[r2SCAN] CdS(0001)–YRh2 interface: interface energy = -0.75 J/m²
[r2SCAN+rVV10] Ir(001) on top of ZrO2-terminated BaZrO3(001): spacing = 2.15 Å
[r2SCAN+rVV10] CuAu(101) on top of Sr-terminated SrZrO3(010) (remark: this method failed a lab check: a work of adhesion's change between two substrates): work of separation = 0.91 J/m², work of adhesion (at most twice the metal's surface energy) = 0.91 J/m², contact angle = 111 degrees
[r2SCAN] ZnO(0001)–Pt5Ga3 interface: interface energy = 0.95 J/m²
[r2SCAN+rVV10 with HSE06 band edges] P3121 IrGe4(0001) on I-42d AgAlSe2(103) (remark: this method failed a lab check: a barrier's change between two metals on one substrate): electron barrier = 0.91 eV, hole barrier = 1.40 eV
[r2SCAN+rVV10 with HSE06 band edges] monolayer MoSSe (S side down) supported on Rh(111) (remark: this method failed a lab check: a barrier's change between two contacts, against spectra): electron barrier = 0.74 eV, hole barrier = 1.207 eV
[r2SCAN] crystalline Ti3ZrN4 on amorphous ZrO2 with 7 O/nm² between them (remark: a learned potential made the glass; this method failed its lab check): effective work function = 4.977 eV
[r2SCAN] Ca3Zr/a-Al2O3 stack (remark: a learned potential made the glass): work function of the parted electrode = 2.778 eV
[r2SCAN with HSE06 band edges] Zr3Ni on amorphous ZrO2 (remark: a learned potential made the glass; doubtful): hole barrier = 4.234 eV
[r2SCAN+rVV10] I-42d ZnGeAs2(110) on P-4m2 AlGaAs2(100) [zincblende (110)] (remark: not checked against measurements): valence offset (film less substrate) = 0.37 eV, conduction offset (film less substrate) = -0.41 eV
[HSE06 with spin–orbit coupling] junction between Ge and AlGaAs (62.5% Al), pseudomorphic on Ge(110) (remark: this method failed a lab check: barrier for electrons): electron barrier from the first layer into the second = 0.238 eV
[r2SCAN with HSE06 band edges] AlGaN2(000-1)–MgGa2 interface (remark: this method failed its lab check): electron barrier = 0.93 eV, hole barrier = 3.25 eV
[r2SCAN] PtZr/a-HfO2 stack (remark: a learned potential made the glass): work function of the parted electrode = 3.498 eV, unrelaxed work of separation = 3.103 J/m²
[r2SCAN+rVV10 with HSE06 band edges] trigonal TiTe2(0001) on top of rhombohedral CrI3(0001) (remark: this method failed a lab check: a barrier's change between two metals on one substrate): electron barrier = 0.51 eV, hole barrier = 0.97 eV
[r2SCAN+rVV10 with HSE06 band edges] monoclinic InGa3N4(010) [wurtzite (11-20)]/cubic MgS(100) interface: valence offset (film less substrate) = 0.07 eV, conduction offset (film less substrate) = -1.58 eV
[r2SCAN] Ni3B on ZnTe(110): interface energy = 1.41 J/m²
[dielectric-dependent PBE0] monolayer MoS2 channel with an a-Ga0.9Si0.1O1.55 dielectric (remark: a learned potential made the glass; this method failed its lab check): theoretical insulator gap = 5.164 eV
[r2SCAN with HSE06 band edges] crystalline W3TaC4 on amorphous Al2O3 with 4.5 O/nm² between them (remark: a learned potential made the glass; doubtful): hole barrier = 4.071 eV
[r2SCAN+rVV10] monolayer antimonene supported on Ni(111): unrelaxed work of separation = 1.616 J/m², spacing = 2.245 Å, work function of the contact = 4.946 eV, change of vacuum level on adding the sheet = -0.534 eV
[r2SCAN+rVV10] cubic PtP2(100) on top of orthorhombic CaZrO3(010): work of separation = 1.47 J/m², shortest distance across = 1.64 Å, interface dipole = 2.15 eV
[r2SCAN] arsenic impurity on the Si site at an abrupt Si(001)/SiO2 interface, areal density 1.69 × 10¹⁴ cm⁻² (remark: energies inside the oxide are probably several eV too high; an idealized interface; this method failed its lab check): energy relative to the main interface site (in place of O, in the interior of SiO2) = 1.33 eV
[r2SCAN with HSE06 band edges] CrFe/a-Al2O3 stack (remark: a learned potential made the glass; doubtful): hole barrier = 4.145 eV
[r2SCAN+rVV10] cubic PtSn2(111) on top of hexagonal Hf(0001): work of separation = 2.80 J/m², shortest distance across = 2.70 Å, contact potential = -0.33 eV
[r2SCAN with HSE06's opening] SiO2(amorphous)/HfO2(largely crystalline) with a layer of 50% Al–50% Bi mixed oxide (remark: a learned potential made the glass): theoretical slab gap = 4.468 eV
[r2SCAN+rVV10] cubic LiH(100) on top of cubic Co3O4(100): work of separation = 1.56 J/m², shortest distance across = 1.50 Å, interface dipole = -0.55 eV
[r2SCAN+rVV10 with HSE06 band edges] tetragonal ZrO2(101)/trigonal CaIr2P2(10-10) interface: valence offset (film less substrate) = -4.42 eV, conduction offset (film less substrate) = 0.60 eV
[r2SCAN+rVV10 with HSE06 band edges] P63/mmc WSe2(0001) on I-42m Cu2ZnGeSe4(001): valence offset (film less substrate) = -0.35 eV, conduction offset (film less substrate) = 0.27 eV
[r2SCAN+rVV10] tetragonal Ba4As2O(101) on top of rhombohedral Ba2PCl(0001): work of separation = 0.43 J/m², shortest distance across = 2.92 Å
[r2SCAN+rVV10] orthorhombic NiGe(001) on top of rhombohedral Cr2O3(01-12): shortest distance across = 1.86 Å, interface dipole = -0.16 eV
[r2SCAN+rVV10] tetragonal MoO2(101) on top of orthorhombic AlGaN2(100) [wurtzite (11-20)] (remark: this method failed a lab check: work of separation): work of separation = 2.92 J/m²
[r2SCAN+rVV10 with HSE06 band edges] Amm2 BaTiO3(100) on P21/c Ag2SiS3(001): valence offset (film less substrate) = 0.29 eV, conduction offset (film less substrate) = 1.30 eV
[r2SCAN with HSE06 band edges] NiZn on GaN(0001) (remark: this method failed its lab check): electron barrier = 0.93 eV, hole barrier = 2.22 eV